First-principles data

Within r2SCAN with a full core hole, a random O atom in a-InGaZnO$_{4}$ (cooling rate 270 K/ps) (defect-free) (remark: such values missed their lab check; a learned potential made the glass) is found to have an arithmetic mean of the oxygen K-edge onsets of 64 sites (defined at 0.25 Mb, 1 eV spectral broadening, energy axis calibrated with the measured ZnO peak) of 532.00 eV, a lowest site-resolved O K-edge NEXAFS onset (64 sites, threshold of 0.25 Mb, spectra broadened by 1 eV and calibrated to the experimental peak of ZnO) of 530.68 eV, a maximum O K-edge absorption onset over 64 sites (cross-section threshold 0.25 Mb, 1 eV broadening, calibrated to the measured ZnO peak) of 532.78 eV, a variability (1 SD) of the O K-edge absorption threshold across 64 sites of 0.45 eV, an average O K-edge NEXAFS onset energy (3 sites each bonded to 2 Ga and 1 Zn, 0.25 Mb cross-section criterion, 1 eV broadening, aligned using the experimental ZnO peak) of 532.43 eV and an O K-edge onset for O bonded to 3 Ga (σ = 0.25 Mb, 1 eV broadening, calibrated to expt. ZnO peak, avg. of 4 sites) of 532.56 eV.
An O atom (of a hydroxyl; neighbours Zn at 2.04 Å (which has 4 O), Zn at 2.22 Å (5 O), In at 2.52 Å (6 O); H at 0.970 Å; 0.97 Å from the defect) at interstitial H (charge +1; as a hydroxyl; nearest metals Zn at 2.4 Å, Ga at 2.6 Å, Zn at 2.6 Å, Zn at 2.7 Å and In at 2.8 Å) in amorphous InGaZnO_x (In/Ga/Zn molar ratio 5/1/6) (1 eV broadening, energy scale calibrated to ZnO's measured peak) was studied in LAK with a full core hole on r2SCAN geometries (remark: such values missed their lab check; a learned potential made the glass), where its photon energy at which the O K-edge absorption cross section first reaches 0.25 Mb equals 533.19 eV, its E$_{centroid}$ (O K-edge XAS, 528–548 eV) equals 538.59 eV, its 1st peak energy in O K-XANES (of 2 peaks) equals 535.6 eV and its photon energy of O K-edge absorption peak 2 of 2 equals 541.3 eV.
Within r2SCAN with a full core hole, an O atom (neighbours Zn at 1.94 Å (which has 4 O), In at 2.09 Å (5 O), In at 2.10 Å (5 O)) in amorphous InGaZnO_x (In/Ga/Zn molar ratio 3/2/1) (defect-free, quenched sample 2, 1 eV broadening, energy scale calibrated to ZnO's measured peak) (remark: such values missed their lab check; a learned potential made the glass) is found to have a photon energy at which the O K-edge absorption cross section first reaches 0.25 Mb of 531.37 eV, an E$_{centroid}$ (O K-edge XAS, 528–548 eV) of 538.21 eV, a 1st peak energy in O K-XANES (of 4 peaks) of 533.3 eV, a photon energy of O K-edge absorption peak 2 of 4 of 535.5 eV, an O K-edge XANES peak position (peak 3 of 4) of 538.0 eV and a position of the 4th of 4 absorption peaks at the O K edge of 544.6 eV.
Within LAK with a full core hole on r2SCAN geometries, an O atom (of a hydroxyl; neighbours In at 2.12 Å (which has 5 O), In at 2.19 Å (6 O); H at 0.988 Å; 0.99 Å from the defect) at interstitial H (charge +1; as a hydroxyl; nearest metals In at 2.5 Å, In at 2.6 Å, In at 2.7 Å, In at 2.8 Å and In at 3.0 Å) in amorphous In$_{2}$O$_{3}$ (1 eV broadening, energy scale calibrated to ZnO's measured peak) (remark: such values missed their lab check; a learned potential made the glass) is found to have a photon energy at which the O K-edge absorption cross section first reaches 0.25 Mb of 533.16 eV, an E$_{centroid}$ (O K-edge XAS, 528–548 eV) of 539.44 eV, a 1st peak energy in O K-XANES (of 3 peaks) of 534.7 eV, a photon energy of O K-edge absorption peak 2 of 3 of 536.8 eV and an O K-edge XANES peak position (peak 3 of 3) of 540.8 eV.
Within r2SCAN with a full core hole, an O atom (neighbours Zn at 2.08 Å (which has 4 O), In at 2.11 Å (4 O), In at 2.11 Å (5 O), In at 2.35 Å (6 O); 1.98 Å from the defect) at an O vacancy (charge +2; the missing O was bonded to 2 In and 2 Zn; nearest metals Zn at 2.1 Å, In at 2.3 Å, In at 2.3 Å, Zn at 2.4 Å and Zn at 3.5 Å) in amorphous In-Ga-Zn oxide (In:Ga:Zn = 2:1:3) (1 eV broadening, energy scale calibrated to ZnO's measured peak) (remark: such values missed their lab check; a learned potential made the glass) is found to have a photon energy at which the O K-edge absorption cross section first reaches 0.25 Mb of 531.35 eV, an E$_{centroid}$ (O K-edge XAS, 528–548 eV) of 538.36 eV, a 1st peak energy in O K-XANES (of 4 peaks) of 533.0 eV, a photon energy of O K-edge absorption peak 2 of 4 of 536.2 eV, an O K-edge XANES peak position (peak 3 of 4) of 539.2 eV and a position of the 4th of 4 absorption peaks at the O K edge of 542.9 eV.
An O atom (neighbours Ga at 1.79 Å (which has 4 O), Zn at 1.93 Å (4 O), Zn at 1.97 Å (4 O)) in amorphous gallium zinc oxide with an atomic Ga:Zn ratio of 1:2 (defect-free, quenched sample 3, 1 eV broadening, energy scale calibrated to ZnO's measured peak) was studied in r2SCAN with half a core hole (remark: such values missed their lab check; a learned potential made the glass), where its photon energy at which the O K-edge absorption cross section first reaches 0.25 Mb equals 532.26 eV, its E$_{centroid}$ (O K-edge XAS, 528–548 eV) equals 538.82 eV and its position of the only O K-edge absorption peak equals 537.0 eV.
Within r2SCAN with a full core hole, an O atom (neighbours In at 2.04 Å (which has 5 O), In at 2.10 Å (5 O), In at 2.10 Å (5 O); 3.03 Å from the defect) at an O vacancy (charge +2; the missing O was bonded to 4 In and 1 Zn; nearest metals Zn at 2.3 Å, In at 2.4 Å, In at 2.4 Å, In at 2.5 Å and In at 2.8 Å) in amorphous indium zinc oxide with an atomic In:Zn ratio of 2:1 (1 eV broadening, energy scale calibrated to ZnO's measured peak) (remark: such values missed their lab check; a learned potential made the glass; includes a lasting rearrangement of the glass) is found to have a photon energy at which the O K-edge absorption cross section first reaches 0.25 Mb of 531.04 eV, an E$_{centroid}$ (O K-edge XAS, 528–548 eV) of 538.50 eV, a 1st peak energy in O K-XANES (of 4 peaks) of 532.5 eV, a photon energy of O K-edge absorption peak 2 of 4 of 537.7 eV, an O K-edge XANES peak position (peak 3 of 4) of 541.0 eV and a position of the 4th of 4 absorption peaks at the O K edge of 545.3 eV.
Within r2SCAN with half a core hole, an O atom (neighbours Ga at 1.85 Å (which has 4 O), Ga at 2.02 Å (4 O), Ga at 2.06 Å (5 O), Ga at 2.13 Å (6 O)) in amorphous Ga-Zn oxide (Ga:Zn = 5:1) (defect-free, quenched sample 8, 1 eV broadening, energy scale calibrated to ZnO's measured peak) (remark: such values missed their lab check; a learned potential made the glass) is found to have a photon energy at which the O K-edge absorption cross section first reaches 0.25 Mb of 533.19 eV, an E$_{centroid}$ (O K-edge XAS, 528–548 eV) of 539.24 eV, a 1st peak energy in O K-XANES (of 3 peaks) of 535.1 eV, a photon energy of O K-edge absorption peak 2 of 3 of 539.1 eV and an O K-edge XANES peak position (peak 3 of 3) of 542.1 eV.
Within r2SCAN with a full core hole, an O atom (neighbours Zn at 1.93 Å (which has 4 O), Zn at 1.96 Å (4 O), Zn at 1.99 Å (4 O), Zn at 2.28 Å (4 O)) in amorphous indium zinc oxide with an atomic In:Zn ratio of 1:5 (defect-free, quenched sample 4, 1 eV broadening, energy scale calibrated to ZnO's measured peak) (remark: such values missed their lab check; a learned potential made the glass) is found to have a photon energy at which the O K-edge absorption cross section first reaches 0.25 Mb of 531.73 eV, an E$_{centroid}$ (O K-edge XAS, 528–548 eV) of 538.82 eV, a 1st peak energy in O K-XANES (of 3 peaks) of 533.6 eV, a photon energy of O K-edge absorption peak 2 of 3 of 538.1 eV and an O K-edge XANES peak position (peak 3 of 3) of 540.4 eV.
Within LAK with a full core hole on r2SCAN geometries, an O atom (neighbours Ga at 1.85 Å (which has 5 O), In at 2.08 Å (5 O), In at 2.11 Å (5 O)) in amorphous InGaZnO_x (In/Ga/Zn molar ratio 10/1/1) (defect-free, quenched sample 7, 1 eV broadening, energy scale calibrated to ZnO's measured peak) (remark: such values missed their lab check; a learned potential made the glass) is found to have a photon energy at which the O K-edge absorption cross section first reaches 0.25 Mb of 531.87 eV, an E$_{centroid}$ (O K-edge XAS, 528–548 eV) of 538.50 eV, a 1st peak energy in O K-XANES (of 2 peaks) of 534.1 eV and a photon energy of O K-edge absorption peak 2 of 2 of 536.5 eV.
Within r2SCAN with half a core hole, an O atom (neighbours Ga at 1.85 Å (which has 4 O), Ga at 1.85 Å (4 O), Ga at 1.92 Å (5 O)) in amorphous InGaZnO_x (In/Ga/Zn molar ratio 1/4/1) (defect-free, quenched sample 1, 1 eV broadening, energy scale calibrated to ZnO's measured peak) (remark: such values missed their lab check; a learned potential made the glass) is found to have a photon energy at which the O K-edge absorption cross section first reaches 0.25 Mb of 533.58 eV, an E$_{centroid}$ (O K-edge XAS, 528–548 eV) of 539.42 eV and a position of the only O K-edge absorption peak of 537.1 eV.
An O atom (neighbours Zn at 1.99 Å (which has 4 O), In at 2.16 Å (6 O), Ga at 2.18 Å (5 O), In at 2.23 Å (6 O)) in amorphous In-Ga-Zn oxide (In:Ga:Zn = 1:2:1) (defect-free, quenched sample 5, 1 eV broadening, energy scale calibrated to ZnO's measured peak) was studied in r2SCAN with half a core hole (remark: such values missed their lab check; a learned potential made the glass), where its photon energy at which the O K-edge absorption cross section first reaches 0.25 Mb equals 531.66 eV, its E$_{centroid}$ (O K-edge XAS, 528–548 eV) equals 538.37 eV, its 1st peak energy in O K-XANES (of 3 peaks) equals 534.1 eV, its photon energy of O K-edge absorption peak 2 of 3 equals 538.5 eV and its O K-edge XANES peak position (peak 3 of 3) equals 539.8 eV.